Computed values

r2SCAN gives interstitial H near the Si(001)/Al2O3 interface (0.5 Å into the amorphous Al2O3 from interface 1, the upper (001) face of Si against Al2O3, bonded to 1 O at charge +1, bonded to 1 Al at charge -1) (remark: one site in one model; a metastable level in HSE06; its rebonding leaves an atom further out short of a bond; the same calculation in HSE06 missed its lab check) a thermodynamic transition level ε(0/-1) relative to the Si valence band maximum of 0.71 eV.
HSE06 predicts that a Si dangling bond (backed by two O and one Si) with added S near the interface of SiO2 on Si(110) (1.4 Å from interface 1 on the amorphous SiO2 side) (remark: one site in one model; one charge is only metastable; a lower structure may be missing; the passivant also bonds to other atoms; this method missed its lab check) has a thermodynamic transition level ε(0/-1) relative to the Si valence band maximum of -0.04 eV.
TASK predicts that interstitial O near the Si(001)/HfSiO4 interface (7.1 Å into the amorphous HfSiO4 from interface 2, the lower (001) face of Si against HfSiO4, bonded to 1 Hf + 1 O at charge 0, bonded to 1 Hf + 1 Si at charge -2) (remark: one site in one model; one charge is only metastable; the same calculation in HSE06 missed its lab check) has a thermodynamic transition level ε(0/-2) relative to the Si valence band maximum of -2.16 eV.
HISS predicts that a vacant N site with O introduced at the defect near the boundary between Si3N4 and (001)-oriented Si (0.3 Å from interface 1 on the amorphous Si3N4 side) (remark: one site in one model; one charge is only metastable; the defect moves or rebonds away from this site; includes a wider rearrangement of the stack; the same calculation in HSE06 missed its lab check) has a thermodynamic transition level ε(0/-1) relative to the Si valence band maximum of 2.62 eV.
HISS gives S replacing one Si atom near the interface of the Si4O5N2/Si(001) stack after H addition (z = 2.9 Å into Si, with z = 0 at interface 1) (remark: one site in one model; one charge is only metastable; the same calculation in HSE06 missed its lab check) a thermodynamic transition level ε(0/-1) relative to the Si valence band maximum of 1.79 eV.
HISS predicts that an O-for-N substitution at an N dangling-bond site back-bonded to two Si, near the Si2N2O/Si(001) interface (0.4 Å from interface 1 on the amorphous Si2N2O side) (remark: one site in one model; one charge is only metastable; the same calculation in HSE06 missed its lab check) has a thermodynamic transition level ε(+2/0) relative to the Si valence band maximum of -0.25 eV and a thermodynamic transition level ε(+1/0) relative to the Si valence band maximum of -1.18 eV.
HSE06 gives an O vacancy near the interface in Hf0.5Zr0.5O2/SiO2/Si(001) (1.3 Å into amorphous SiO2 from interface 4, the lower (001) face of Si against SiO2, site bonded to 2 Si) (remark: one site in one model; a metastable level; this method missed its lab check) a thermodynamic transition level ε(+2/+1) relative to the Si valence band maximum of 0.21 eV, a distance of the (+2/+1) trap level below E_C of Si of 0.92 eV, a (+2/+1) charge transition level above the VBM of amorphous Hf0.5Zr0.5O2 of 3.50 eV, a (+2/+1) charge transition level below the CBM of amorphous Hf0.5Zr0.5O2 of 1.81 eV, a (+2/+1) charge transition level above the VBM of amorphous SiO2 of 4.00 eV and a (+2/+1) charge transition level below the CBM of amorphous SiO2 of 3.47 eV.
HISS predicts that the O interstitial near the interfaces of a ZrO2/SiO2/Si(001) gate stack (1.5 Å into the amorphous SiO2 from interface 3, the second interface of SiO2 with ZrO2, bonded to 1 O + 1 Si at charge 0, bonded to 2 Si at charge -2) (remark: one site in one model; a metastable level in HSE06; not converged with the cell's size; the same calculation in HSE06 missed its lab check) has a thermodynamic transition level ε(0/-1) relative to the Si valence band maximum of 0.04 eV.